Computed values

With r²SCAN on r²SCAN+rVV10 geometries, we obtain for one CO molecule in SiO2 (amorphous) (at one cell's bottleneck, in a ring of 9 Si and 9 O atoms, centred 2.56 Å from the nearest atom of the undisturbed glass, closest contact C to O 2.74 Å) (remark: not checked against measurements; a learned potential made the glass) an E_a for permeation (highest transition state on the easiest route through the glass vs. the free gas) of 0.21 eV and a diffusion activation energy E_D (maximum along the most favourable pathway through the glass, measured from the most stable site) of 0.31 eV.

Calculations on one CH4 molecule in organosilicate glass (SiCOH) with one methyl group to three Si (modelled as Si30C10O55H30) (at one cell's bottleneck, centred 1.53 Å from the nearest atom of the undisturbed glass, closest contact H to H 2.12 Å) with r²SCAN on r²SCAN+rVV10 geometries (remark: not checked against measurements; the glass is a bond-switching model; a lower path may be missing) yield an E_a for permeation (highest transition state on the easiest route through the glass vs. the free gas) of 0.92 eV and a diffusion activation energy E_D (maximum along the most favourable pathway through the glass, measured from the most stable site) of 0.99 eV.

Calculations on one NO molecule in Si4O5N2 (amorphous) (at one cell's bottleneck, in a ring of 7 Si, 3 N and 4 O atoms, centred 2.13 Å from the nearest atom of the undisturbed glass, closest contact N to O 2.39 Å) with rev-vdW-DF2 on r²SCAN+rVV10 geometries (remark: not checked against measurements; a learned potential made the glass; the search can miss sites where the gas takes an electron or reacts) yield an E_a for permeation (highest transition state on the easiest route through the glass vs. the free gas) of 1.71 eV and a diffusion activation energy E_D (maximum along the most favourable pathway through the glass, measured from the most stable site) of 1.88 eV.

With r²SCAN+rVV10, we obtain for one N2 molecule in a-SiO2 (1 OH per 6 Si, Si36O75H6 supercell) (remark: not checked against measurements; the glass is a bond-switching model; in some cells the top is approximate, as no saddle converged, or the barrier is only a lower bound for its path) an energy barrier for permeation from the gas phase to the highest saddle point on the most favourable path through the glass, median across 5 simulation cells of 0.76 eV, a ZPVE-corrected permeation energy barrier (top of the easiest percolation path through the glass, free gas taken as zero, median over 5 cells) of 0.80 eV, a 5-cell median of the bottleneck energy on the easiest diffusion path through the glass, relative to the most stable site of 1.02 eV and a ZPVE-corrected diffusion energy barrier (top of the easiest percolation path through the glass, lowest-energy site taken as zero, median over 5 cells) of 1.04 eV.

Calculations on one NH3 molecule in a-C:H network whose H atomic fraction is 36% (represented by C96H54) (at one cell's bottleneck, centred 1.77 Å from the nearest atom of the undisturbed glass, closest contact H to H 1.65 Å) with PBE0-D3(BJ) on r²SCAN+rVV10 geometries (remark: not checked against measurements; the glass is a bond-switching model; for the intact gas, which may also react with the glass) yield an E_a for permeation (highest transition state on the easiest route through the glass vs. the free gas) of 1.09 eV and a diffusion activation energy E_D (maximum along the most favourable pathway through the glass, measured from the most stable site) of 1.55 eV.

With r²SCAN+rVV10, we obtain for one Cl2 molecule in fluorosilicate glass (SiOF) with 7 atomic percent fluorine (model composition Si36F8O68) (at one cell's bottleneck, in a ring of 12 Si and 12 O atoms, centred 2.47 Å from the nearest atom of the undisturbed glass, closest contact Cl to F 2.77 Å) (remark: not checked against measurements; the glass is a bond-switching model) an E_a for permeation (highest transition state on the easiest route through the glass vs. the free gas) of 0.38 eV, a diffusion activation energy E_D (maximum along the most favourable pathway through the glass, measured from the most stable site) of 0.92 eV and a zero-point energy correction to the permeation barrier of 0.03 eV.

With rev-vdW-DF2 on r²SCAN+rVV10 geometries, we obtain for one Ar atom in HfSiO4 (amorphous) (at one cell's bottleneck, in a ring of 3 Hf, 4 Si and 7 O atoms, centred 1.53 Å from the nearest atom of the undisturbed glass, closest contact Ar to O 2.58 Å) (remark: not checked against measurements; a learned potential made the glass) an E_a for permeation (highest transition state on the easiest route through the glass vs. the free gas) of 2.28 eV and a diffusion activation energy E_D (maximum along the most favourable pathway through the glass, measured from the most stable site) of 2.45 eV.

Calculations on one H2 molecule in Si40C44H60 model of a-SiC:H at 42 at% H (at one cell's bottleneck, centred 1.78 Å from the nearest atom of the undisturbed glass, closest contact H to H 1.68 Å) with rev-vdW-DF2 on r²SCAN+rVV10 geometries (remark: not checked against measurements; the glass is a bond-switching model) yield an E_a for permeation (highest transition state on the easiest route through the glass vs. the free gas) of 0.47 eV and a diffusion activation energy E_D (maximum along the most favourable pathway through the glass, measured from the most stable site) of 0.55 eV.

Calculations on one H2O molecule in OSG (SiCOH) with a Si-CH2-Si to Si-O-Si ratio of 1:3 (Si32C16O48H32 cell) with r²SCAN on r²SCAN+rVV10 geometries (remark: not checked against measurements; the glass is a bond-switching model) yield an energy barrier for permeation from the gas phase to the highest saddle point on the most favourable path through the glass, median across 5 simulation cells of 0.19 eV and a 5-cell median of the bottleneck energy on the easiest diffusion path through the glass, relative to the most stable site of 0.54 eV.

Calculations on one CO molecule in hydrogenated amorphous silicon carbonitride (SiCN:H) with 39% H (modelled as Si36N22C28H54) (at one cell's bottleneck, centred 2.1 Å from the nearest atom of the undisturbed glass, closest contact O to H 2.32 Å) with PBE0-D3(BJ) on r²SCAN+rVV10 geometries (remark: not checked against measurements; the glass is a bond-switching model; for the intact gas, which may also react with the glass) yield an E_a for permeation (highest transition state on the easiest route through the glass vs. the free gas) of 0.05 eV and a diffusion activation energy E_D (maximum along the most favourable pathway through the glass, measured from the most stable site) of 0.35 eV.

Calculations on one H2O molecule in porous low-k organosilicate glass (SiCOH) with two methyl groups per three Si atoms (simulated as Si27C18O45H54) (at one cell's bottleneck, centred 2.9 Å from the nearest atom of the undisturbed glass, closest contact H to O 2.08 Å) with r²SCAN on r²SCAN+rVV10 geometries (remark: the same calculation in r2SCAN+rVV10 missed its lab check on average over such films; the glass is a bond-switching model; a lower path may be missing) yield an E_a for permeation (highest transition state on the easiest route through the glass vs. the free gas) of -0.17 eV and a diffusion activation energy E_D (maximum along the most favourable pathway through the glass, measured from the most stable site) of 0.19 eV.

With r²SCAN+rVV10, we obtain for one H2O molecule in phosphosilicate glass with one P to eight Si (modelled as Si32P4O74) (at one cell's bottleneck, in a ring of 7 Si, 2 P and 9 O atoms, centred 2.13 Å from the nearest atom of the undisturbed glass, closest contact H to O 1.72 Å) (remark: not checked against measurements; the glass is a bond-switching model) an E_a for permeation (highest transition state on the easiest route through the glass vs. the free gas) of -0.03 eV, a diffusion activation energy E_D (maximum along the most favourable pathway through the glass, measured from the most stable site) of 0.58 eV and a zero-point energy correction to the permeation barrier of 0.10 eV.